Calculated properties

[PET-OMat-S (machine-learned potential)] Ta5WRu4 [P4/mmm]: lowest ω_opt(Γ) (< 0 if imaginary) = 45.63 cm-1
[PET-OMat-S (machine-learned potential)] Ga2AlAs3 [I-4m2], -2.4% biaxial strain in the (001) plane: lowest ω_opt(Γ) (< 0 if imaginary) = 69.41 cm-1
[DFT (PBEsol)] MoPd5Si4 [P4/mmm]: lowest ω_opt(Γ) (< 0 if imaginary) = 37.93 cm-1
[r2SCAN meta-GGA] CuSnSb2 [I-42d]: lowest ω_opt(Γ) (< 0 if imaginary) = 51.00 cm-1
[DFT-LDA] SrAl2S4 [I422]: lowest ω_opt(Γ) (< 0 if imaginary) = 59.13 cm-1
[PET-OMat-S (machine-learned potential)] Ca3P2O8 [Cmce]: lowest ω_opt(Γ) (< 0 if imaginary) = 81.98 cm-1
[PET-OMAD-S (machine-learned potential)] InGa4P4Sb [R3m]: lowest ω_opt(Γ) (< 0 if imaginary) = 29.51 cm-1
[PET-MAD-S 1.6 (machine-learned potential)] VNbWRu3 [P4mm]: lowest ω_opt(Γ) (< 0 if imaginary) = 57.96 cm-1
[PET-OMat-S (machine-learned potential)] Sn2Pb9Si5 [R3m]: lowest ω_opt(Γ) (< 0 if imaginary) = -36.72 cm-1
[PET-OMat-S (machine-learned potential)] Pd2Ni [P-3m1]: lowest ω_opt(Γ) (< 0 if imaginary) = 81.59 cm-1
[DFT (PBEsol)] Ti2CoCu [P4/mmm]: lowest ω_opt(Γ) (< 0 if imaginary) = 101.0 cm-1
[SOGGA] Sr3Ag2Zn2Sb4 [P-3m1]: lowest ω_opt(Γ) (< 0 if imaginary) = 23.79 cm-1